Task: estimate the DFT (r2SCAN) result for In2GaN2Sb (space group Imm2).
Answer: mass density 6.532 g/cc, average nearest-neighbor distance 2.155 Å, lattice constant a 3.767 Å, lattice constant b 10.98 Å, unit-cell edge length c 5.518 Å and mean distance d_avg of the 4 nearest atoms from the N site 2.167 Å

Task: estimate the DFT (PBEsol) result for PbZnTe2 (space group R-3m).
Answer: mass density 7.986 g/cc, average nearest-neighbor distance 2.945 Å, lattice constant a 4.227 Å, unit-cell edge length c 21.28 Å and mean distance d_avg of the 3 nearest atoms from the Te site 2.865 Å

Task: estimate the DFT (PBEsol) result for ZnPtAs2 (space group R3m).
Answer: mass density 7.901 g/cc, average nearest-neighbor distance 2.398 Å, lattice constant a 4.024 Å, unit-cell edge length c 18.44 Å and mean distance d_avg of the 4 nearest atoms from the Pt site 2.407 Å

Q: What does DFT (LDA) give for Ta2V2C3Si (space group R3m)?
A: The mass density is 9.851 g/cc, the average nearest-neighbor distance is 2.156 Å, the lattice constant a is 3.002 Å, the unit-cell edge length c is 34.20 Å and the average V-site bond length (first coordination sphere) is 2.058 Å.

Q: What does DFT (PBE) give for InGa3AlP5 (space group R3m)?
A: The mass density is 3.831 g/cc, the average nearest-neighbor distance is 2.397 Å, the lattice constant a is 3.954 Å, the unit-cell edge length c is 48.58 Å and the mean distance d_avg of the 4 nearest atoms from the P site is 2.425 Å.

Task: estimate the DFT (PBEsol) result for GeTaCSn (space group P3m1).
Answer: mass density 8.874 g/cc, average nearest-neighbor distance 2.208 Å, lattice constant a 3.313 Å, unit-cell edge length c 7.566 Å and average Ta-site bond length (first coordination sphere) 2.021 Å

Q: What does DFT (PBE) give for Co4HfAl3 (space group Im-3m)?
A: The mass density is 8.022 g/cc, the average nearest-neighbor distance is 2.553 Å, the lattice constant a is 5.896 Å and the mean distance d_avg of the 8 nearest atoms from the Hf site is 2.553 Å.

Q: What does DFT (r2SCAN) give for InB4Sb5 (space group R3m)?
A: The mass density is 5.857 g/cc, the average nearest-neighbor distance is 2.334 Å, the lattice constant a is 3.639 Å, the unit-cell edge length c is 56.86 Å and the mean distance d_avg of the 4 nearest atoms from the B site is 2.257 Å.

Task: estimate the DFT (PBE) result for MnV2O6 (space group C2/m) (under 16 GPa).
Answer: mass density 4.649 g/cc, average nearest-neighbor distance 1.756 Å, shortest center-to-vertex distance in the V coordination polyhedron 1.708 Å, longest V bond length in the first coordination shell 2.084 Å and dilatation ΔV/V -26.51 %

Q: What does DFT (PBE) give for Pd (space group Fm-3m)?
A: The mass density is 11.57 g/cc, the average nearest-neighbor distance is 2.785 Å, the lattice constant a is 3.939 Å and the smallest separation between any palladium atom and another atom is 2.785 Å.
As measured, it has a density of 12.02 g/cm³ (cubic, 293 K) and a = 3.89 Å (fcc, 298 K).

Q: What does DFT (PBEsol) give for ScInSnSiO7 (space group P1)?
A: The mass density is 4.815 g/cc, the average nearest-neighbor distance is 1.828 Å, the lattice constant a is 5.118 Å, the lattice constant b is 5.481 Å, the unit-cell edge length c is 5.489 Å and the mean distance d_avg of the 4 nearest atoms from the Sn site is 1.964 Å.

Q: What does DFT (PBE) give for InAl2GaS6 (space group Cm)?
A: The mass density is 3.179 g/cc, the average nearest-neighbor distance is 2.310 Å, the lattice constant a is 17.98 Å, the lattice constant b is 3.649 Å, the unit-cell edge length c is 6.989 Å and the angle β between the conventional lattice vectors a and c is 101.0 deg.